DFT results

Task: estimate the DFT (r2SCAN) result for vacancy-mediated Co diffusion in tantalum hemicarbide (P-3m1, trigonal) (on Ta's site, paired with a vacancy of Ta) (remark: not checked against measurements; activation energies built on it missed their lab check).
Answer: migration barrier (within the (001) plane) 3.02 eV, upper bound on the migration barrier (in all three dimensions) 4.67 eV and top of the highest hop in which the guest moves (above the lowest guest-vacancy pair) 1.79 eV

Q: What does DFT (r2SCAN) give for As migration by the interstitial mechanism in beta-Ga2O3 (C2/m) (path: the lowest for long-range travel along one line, charge +3) (remark: not checked against measurements)?
A: The migration barrier is 0.81 eV.

Task: estimate the RPBE result for diffusion of the Ta_Ru-v_Ru complex in hexagonal close-packed ruthenium (path: the lowest for long-range travel).
Answer: migration barrier 2.22 eV

Q: What does PBEsol on r2SCAN geometries give for Zr vacancy migration in zirconium nitride (Fm-3m, cubic) (self-diffusion) (remark: not checked against measurements; activation energies built on it missed their lab check)?
A: The migration barrier (in all three dimensions) is 4.61 eV.

Q: What does hybrid DFT (HSE06) give for Zr_i migration in 4H-silicon carbide (path: the lowest for long-range travel within one plane, charge +4) (remark: not checked against measurements)?
A: The migration barrier is 1.95 eV, the migration volume (positive if pressure raises the barrier) is -0.7 Å³, the slope of the migration barrier with tensile biaxial strain in the (001) plane is 74 meV/%, the slope of the migration barrier with tensile strain under uniaxial stress along [100] (minimum over orientations) is -21 meV/% and the slope of the migration barrier with tensile strain under uniaxial stress along [100] (maximum over orientations) is 62 meV/%.

Task: estimate the optB86b-vdW on r2SCAN geometries result for W migration by the vacancy mechanism in Ti5Si3 (P63/mcm) (on Ti's site, paired with a vacancy of Ti) (remark: not checked against measurements; activation energies built on it missed their lab check).
Answer: migration barrier (along [001]) 3.04 eV, upper bound on the migration barrier (in all three dimensions) 4.24 eV and top of the highest hop in which the guest moves (above the lowest guest-vacancy pair) 2.84 eV

Q: What does DFT (r2SCAN) give for diffusion of the pair of substitutional Cl and a vacancy on Ni sites in bulk CsCl-type NiAl (remark: not checked against measurements)?
A: The migration barrier is 3.03 eV.

Task: estimate the RPBE result for diffusion of the Ni self-interstitial along the (111) twin boundary in MnP-type NiSi (remark: not checked against measurements; a path might leave an antisite behind).
Answer: migration barrier (along [1-10]) 1.92 eV, migration barrier (in the plane, perpendicular to [1-10]) 1.99 eV, migration barrier in the easiest direction minus the bulk's 0.05 eV and migration barrier in the easiest direction minus the bulk's, plus the segregation energy -1.02 eV

Q: What does DFT (r2SCAN) give for the Ti vacancy on Si-terminated C54 TiSi2(111) (ideal cut, with a the shortest axis and c the longest) (remark: this method missed its lab check on pure metals' adatoms; a lower path may exist; uses lower magnetic states in which it wasn't relaxed; another, rearranged cut of this plane is lower)?
A: The migration barrier (along [-110]) is 2.86 eV, the activation energy of diffusion, formation plus migration (along [-110], stoichiometric crystal at 300 °C) is 3.99 eV, the migration barrier (across [-110]) is 3.01 eV and the activation energy of diffusion, formation plus migration (across [-110], stoichiometric crystal at 300 °C) is 4.14 eV.

Task: estimate the RPBE result for silicon-on-hafnium-site plus hafnium monovacancy pair in dihafnium silicide (I4/mcm, tetragonal) (remark: the same calculation in r2SCAN missed its lab check on diffusion in compounds).
Answer: migration barrier (along c) 1.79 eV, activation energy of diffusion, formation plus migration (along c, stoichiometric crystal at 300 °C) 7.14 eV and migration barrier counted from the lowest metastable state on its path (along c) 1.54 eV

Q: What does DFT (r2SCAN) give for diffusion of the Zr_Ga-v_Ga complex in zinc blende gallium arsenide (F-43m, cubic) (path: the lowest for long-range travel, charge -2)?
A: The migration barrier is 2.04 eV.

Task: estimate the DFT (r2SCAN) result for diffusion of the Be_In-v_In complex in bixbyite indium oxide (Ia-3, cubic) (path: the lowest for long-range travel, charge -4) (remark: the pair may not be bound; not checked against measurements).
Answer: migration barrier 1.99 eV

Q: What does DFT (r2SCAN) give for S_i migration in baddeleyite-type hafnium oxide (path: the lowest for long-range travel within one plane, charge +2) (remark: not checked against measurements)?
A: The migration barrier is 2.50 eV.

Q: What does hybrid DFT (HSE06) give for C_i migration in rutile germanium dioxide (P42/mnm, tetragonal) (path: the lowest for long-range travel along one line, charge +4) (remark: not checked against measurements)?
A: The migration barrier is 1.29 eV, the migration volume (positive if pressure raises the barrier) is 0.3 Å³, the slope of the migration barrier with tensile biaxial strain in the (001) plane is 146 meV/%, the slope of the migration barrier with tensile strain under uniaxial stress along [100] (minimum over orientations) is 8 meV/% and the slope of the migration barrier with tensile strain under uniaxial stress along [100] (maximum over orientations) is 73 meV/%.

Task: estimate the RPBE result for the Rh adatom on fcc Rh(210) (in a larger cell of 180 sites, ideal cut) (remark: the same calculation in r2SCAN missed its lab check; this ideal face wouldn't be stable in equilibrium).
Answer: migration barrier (along [001]) 1.22 eV and migration barrier (across [001]) 1.22 eV

Q: What does DFT (r2SCAN) give for As migration by the vacancy mechanism in diamond cubic Si (Fd-3m) (path: the lowest for long-range travel, on Si's site, paired with a vacancy of Si, charge 0)?
A: The migration barrier is 1.14 eV.

Q: What does DFT (r2SCAN) give for the Ru adatom on Si-terminated CsCl-type RuSi(210) (ideal cut, lowest-energy termination) (remark: this method missed its lab check on pure metals' adatoms; a lower path may exist; uses lower magnetic states in which it wasn't relaxed; this ideal face wouldn't be stable in equilibrium)?
A: The migration barrier (across [001]) is 3.35 eV and the activation energy of diffusion, formation plus migration (across [001], stoichiometric crystal at 300 °C) is 4.47 eV.

Task: estimate the optB86b-vdW on r2SCAN geometries result for Au_i migration in TiAlN2 (I41/amd, tetragonal) (an ordered alloy) (remark: not checked against measurements).
Answer: migration barrier (along [100]) 1.73 eV, migration barrier (in all three dimensions) 2.02 eV and solution energy at the highest saddle (against bulk Au) 13.34 eV

Task: estimate the HSE06 on r2SCAN geometries result for Al migration by the vacancy mechanism in NbC (Fm-3m) (on C's site, paired with a vacancy of C) (remark: not checked against measurements; a hybrid on so coarse a k-mesh is unreliable in a metal; activation energies built on it missed their lab check).
Answer: migration barrier (in all three dimensions) 1.86 eV

Task: estimate the RPBE result for silicon-on-niobium-site plus niobium monovacancy pair in niobium disilicide (P6222, hexagonal) (remark: the same calculation in r2SCAN missed its lab check on diffusion in compounds; a lower path may exist).
Answer: migration barrier (in the basal plane) 4.22 eV, activation energy of diffusion, formation plus migration (in the basal plane, stoichiometric crystal at 300 °C) 9.19 eV, migration barrier counted from the lowest metastable state on its path (in the basal plane) 4.08 eV, migration barrier (along c) 3.82 eV and activation energy of diffusion, formation plus migration (along c, stoichiometric crystal at 300 °C) 8.79 eV

Task: estimate the RPBE result for the W vacancy on bcc W(310) (ideal cut) (remark: the same calculation in r2SCAN missed its lab check on pure metals' adatoms).
Answer: migration barrier (along [001]) 1.95 eV, activation energy of diffusion, formation plus migration (along [001]) 2.18 eV, migration barrier (across [001]) 2.56 eV and activation energy of diffusion, formation plus migration (across [001]) 2.78 eV

Task: estimate the DFT (r2SCAN) result for O migration by the interstitial mechanism in wurtzite AlN (P63mc) (path: the lowest for long-range travel within one plane, charge -2) (remark: not checked against measurements).
Answer: migration barrier 1.17 eV, migration volume (positive if pressure raises the barrier) 2.5 Å³, slope of the migration barrier with tensile biaxial strain in the (001) plane -74 meV/%, slope of the migration barrier with tensile strain under uniaxial stress along [100] (minimum over orientations) -81 meV/% and slope of the migration barrier with tensile strain under uniaxial stress along [100] (maximum over orientations) 27 meV/%

Q: What does DFT (r2SCAN) give for the Sc vacancy on Al/Sc-terminated C15 Al2Sc(110) (ideal cut, lowest-energy termination) (remark: this method missed its lab check on pure metals' adatoms; uses lower magnetic states in which it wasn't relaxed; this ideal face wouldn't be stable in equilibrium)?
A: The migration barrier (along [-110]) is 1.04 eV and the activation energy of diffusion, formation plus migration (along [-110], stoichiometric crystal at 300 °C) is 1.48 eV.

Q: What does DFT (PBEsol) give for diffusion of the Si self-interstitial along the coincidence interface of tetragonal MoSi2(110) with N-terminated TiN(111) (matched at 4:9 surface cells, rotated by 0.1°, TiN strained by 0.9% and 0.6%) (remark: the same calculation in r2SCAN missed its lab check; an idealized interface)?
A: The migration barrier (along [-111]) is 0.83 eV, the migration barrier (in the plane, perpendicular to [-111]) is 0.83 eV, the migration barrier in the easiest direction minus the bulk's is 0.42 eV and the migration barrier in the easiest direction minus the bulk's, plus the segregation energy is -5.47 eV.

Q: What does RPBE on r2SCAN geometries give for vacancy-mediated Si diffusion in tungsten carbide (P-6m2, hexagonal) (on W's site, paired with a vacancy of W) (remark: not checked against measurements; activation energies built on it missed their lab check)?
A: The migration barrier (within the (001) plane) is 3.39 eV, the upper bound on the migration barrier (in all three dimensions) is 3.98 eV and the top of the highest hop in which the guest moves (above the lowest guest-vacancy pair) is 0.57 eV.

Task: estimate the HSE06 on r2SCAN geometries result for vacancy-mediated Ru diffusion in niobium nitride (P-6m2, hexagonal) (on Nb's site, paired with a vacancy of Nb) (remark: not checked against measurements; a hybrid on so coarse a k-mesh is unreliable in a metal; activation energies built on it missed their lab check).
Answer: migration barrier (within the (001) plane) 2.92 eV

Task: estimate the optB86b-vdW on r2SCAN geometries result for Li_i migration in dititanium nitride (P42/mnm, tetragonal) (remark: not checked against measurements; too small to resolve in some methods).
Answer: migration barrier (along [001]) 0.02 eV and migration barrier (in all three dimensions) 1.17 eV

Q: What does DFT (PBEsol) give for the Si monovacancy on the Si termination of CsCl-type OsSi(111) (ideal cut, lowest-energy termination) (remark: the same calculation in r2SCAN missed its lab check on pure metals' adatoms; this ideal face wouldn't be stable in equilibrium)?
A: The migration barrier is 0.53 eV and the activation energy of diffusion, formation plus migration (stoichiometric crystal at 300 °C) is 2.41 eV.

Task: estimate the HSE06 on r2SCAN geometries result for Ni migration by the interstitial mechanism in MoN (Pnma) (axes b < c < a) (remark: not checked against measurements; the perfect host can distort, which makes this less sure; a hybrid on so coarse a k-mesh is unreliable in a metal).
Answer: migration barrier (along [010]) 2.40 eV

Task: estimate the hybrid DFT (HSE06) result for Co_i migration in zinc blende SiGe (an ordered alloy, path: the lowest for long-range travel, charge +1) (remark: not checked against measurements).
Answer: migration barrier 0.75 eV

Task: estimate the RPBE on r2SCAN geometries result for vacancy-mediated Al diffusion in tantalum carbide (Fm-3m, cubic) (on Ta's site, paired with a vacancy of Ta) (remark: not checked against measurements; activation energies built on it missed their lab check).
Answer: migration barrier (in all three dimensions) 4.80 eV and top of the highest hop in which the guest moves (above the lowest guest-vacancy pair) 2.02 eV

Task: estimate the DFT (r2SCAN) result for diffusion of the Si self-interstitial along the (114)[1-10] symmetric tilt grain boundary in C11b WSi2 (remark: not checked against measurements; may depend on the cell's width).
Answer: migration barrier (along [22-1]) 1.37 eV, migration barrier in the easiest direction minus the bulk's -0.15 eV and migration barrier in the easiest direction minus the bulk's, plus the segregation energy -4.41 eV